{"formula": "gallium zinc oxide (amorphous, 1 Ga per 1 Zn)", "case": "O atom (bonded to 2 Ga and 1 Zn at 1.84 to 2.01 Å) (the higher in coupling of 2 such), defect-free, melt-quenched sample 8", "xc": "LAK on r2SCAN geometries", "remark": "such values missed their lab check; a learned potential made the glass", "quadrupole coupling C_Q of ¹⁷O [MHz]": 4.37}
{"formula": "non-crystalline Ga₂O₃", "case": "O atom (bonded to 3 Ga; 3.88 Å from the defect) at an O vacancy with one H 2.1 Å away (charge -1; as H on metal; the missing O was bonded to 3 Ga; the metals nearest to the vacant site are Ga at 1.4 Å, Ga at 1.6 Å, Ga at 2.2 Å, Ga at 3.2 Å and Ga at 3.6 Å)", "xc": "r2SCAN", "remark": "such values missed their lab check; a learned potential made the glass; metals trap two of the electrons", "quadrupole coupling C_Q of ¹⁷O [MHz]": 6.21, "field-gradient asymmetry η": 0.15}
{"formula": "indium gallium oxide (amorphous, 2 In per 1 Ga)", "case": "O atom (bonded to 1 In and 3 Ga; to 1 In and 2 Ga without the defect; 1.59 Å from the defect) at an O vacancy (charge +2; the missing O was bonded to 2 In and 2 Ga; nearest metals In at 1.8 Å, Ga at 2.1 Å, In at 2.2 Å, Ga at 2.6 Å and Ga at 3.4 Å)", "xc": "LAK on r2SCAN geometries", "remark": "such values missed their lab check; a learned potential made the glass; includes a lasting rearrangement of the glass; the sign means little, as η is near 1", "quadrupole coupling C_Q of ¹⁷O [MHz]": 3.74}
{"formula": "amorphous indium gallium zinc oxide with an atomic ratio of In:Ga:Zn = 1:1:2", "case": "O atom (neighbours Zn at 2.00 Å (which has 4 O), Zn at 2.02 Å (4 O), Zn at 2.03 Å (4 O), In at 2.17 Å (6 O); 3.62 Å from the defect) at an O vacancy with one H 3.4 Å away (charge -1; as H on metal; the missing O was bonded to 1 Ga and 3 Zn; the metals nearest to the vacant site are Zn at 1.5 Å, Ga at 1.6 Å, Zn at 2.8 Å, Zn at 3.3 Å and Zn at 3.4 Å)", "xc": "r2SCAN", "remark": "such values missed their lab check; a learned potential made the glass; metals trap two of the electrons, and in HSE06 such forms are almost never as stable as charge +1", "quadrupole coupling C_Q of ¹⁷O [MHz]": -1.38, "field-gradient asymmetry η": 0.39}